Simulation summary

We ran BEEF-vdW on AuAgK₂Cl₅F (Fmm2) and found that its calculated lowest direct band-gap energy E_dir is 0.985 eV.
When Na4GaI5 (C2/m) is calculated with GW (G0W0@r2SCAN), the calculated lowest direct band-gap energy E_dir is 4.834 eV.
We ran M06-SX on Hf3PtSe8 (P1) (-3% biaxial strain in the (001) plane, other dimensions held) and found that its calculated lowest direct band-gap energy E_dir is 1.232 eV.
We ran r2SCANh on CF4 (Cmc21) (at 3 GPa) and found that its calculated lowest direct band-gap energy E_dir is 11.91 eV.
We ran PBE0-1/3 on Sr₂Ca₂AsBiO (I4mm) and found that its calculated lowest direct band-gap energy E_dir is 2.775 eV and its median optical transition energy is 5.831 eV.
We ran DFT-HSE06 on SnZnNa₂Te₄ (I4̄) and found that its calculated lowest direct band-gap energy E_dir is 2.032 eV and its harmonic average of the effective mass of holes over crystal directions is 0.451 m_0.
We ran DD-RSH-CAM on CdBeGeO₄ (I4̄) and found that its calculated lowest direct band-gap energy E_dir is 6.109 eV.
When SnO2 (I4/m) is calculated with GW (G0W0@r2SCAN), the calculated lowest direct band-gap energy E_dir is 4.007 eV. As measured, SnO2 (P42/mnm) has a band gap of 3.7 eV (n-type).
When AuCs₃Ge₄ (Pmmn) (biaxially strained by +2.4% in the (001) plane) is calculated with HSE06@PBE, the calculated lowest direct band-gap energy E_dir is 1.413 eV.
We ran DFT-HSE06 on gamma-dicalcium silicate and found that its calculated lowest direct band-gap energy E_dir is 6.034 eV.
We ran DFT-HSE06 on Zn₃Be₂SSe₄ (I4̄m2) and found that its calculated lowest direct band-gap energy E_dir is 3.097 eV.
When SnSSe (P63mc) is calculated with LAK, the calculated lowest direct band-gap energy E_dir is 1.638 eV.
When BeCdSiO4 (I-4) (on the lattice of BeCdGeO4) is calculated with DFT-PBEsol, the calculated lowest direct band-gap energy E_dir is 3.000 eV.
We ran B3LYP+SOC on Sb₂Se₂Te (R3̄m) (+2% uniaxial deformation along [0001]) and found that its calculated lowest direct band-gap energy E_dir is 1.103 eV.
We ran HSE06+D3 on HfPtO4 (I41md) and found that its calculated lowest direct band-gap energy E_dir is 2.866 eV.
When PbCdSeTe (P-4m2) is calculated with DFT-HSE06, the calculated lowest direct band-gap energy E_dir is 1.480 eV.